Computed values

| Crystal | System | Method | Remark | Result |
|---|---|---|---|---|
| the reaction RuO(dmbd)* → Ru(dmbd)* + O* on Ru(10-15) | dmbd: 2,3-dimethylbutadiene | RPBE//rev-vdW-DF2 | the barrier may be too low, as DFT didn't follow the whole path | forward activation barrier from the adsorbed reactant 0.35 eV |
| SiClCH3 dissociation into CH3 and SiCl on the Si-terminated (011) surface of IrSi (lattice axes b < a < c) | - | optB88-vdW//rev-vdW-DF2 | the same calculation in rev-vdW-DF2 missed its lab check | forward activation barrier from the adsorbed reactant 1.01 eV |
| SiCl3* dissociation to SiCl2* + Cl* at the (111) surface of rhodium | - | optB88-vdW//rev-vdW-DF2 | the same calculation in rev-vdW-DF2 missed its lab check | forward activation barrier from the adsorbed reactant 0.13 eV |
| surface dissociation step CCHCHCHC* + * → CCHCHCC* + H* on Al/Ir-terminated IrAl(110) | - | RPBE//rev-vdW-DF2 | - | forward activation barrier from the adsorbed reactant 2.13 eV |
| CHCHCHCHCHC(ads) → CHCHCHCHC(ads) + CH(ads) on γ-TiAl(110) with Al termination | - | rev-vdW-DF2 | this method missed its lab check | forward activation barrier from the adsorbed reactant 0.62 eV |
| CH3CCCCH* dissociation to CH2CCCCH* + H* at the (110) surface of molybdenum | - | r2SCAN+rVV10//rev-vdW-DF2 | the same calculation in rev-vdW-DF2 missed its lab check | forward activation barrier from the adsorbed reactant 0.64 eV; transition-state energy referenced to the vapour-phase reactant -5.50 eV |
| reaction SiN(C(CH3)(NCH3))(CH3)* → Me-amd* + Si* on Si-terminated CoSi2(111) | Me-amd: N,N'-dimethylacetamidinate | optB88-vdW//rev-vdW-DF2 | the same calculation in rev-vdW-DF2 missed its lab check | forward activation barrier from the adsorbed reactant 1.60 eV |
| Al(C2H5)2Cl* → Al(C2H5)2* + Cl* on the Al-terminated RuAl(100) surface | - | optB88-vdW//rev-vdW-DF2 | the same calculation in rev-vdW-DF2 missed its lab check; the saddle has no imaginary mode on a rigid slab; the top lies below the separated reactants or products | forward activation barrier from the adsorbed reactant 0.50 eV; transition-state energy referenced to the vapour-phase reactant -1.49 eV |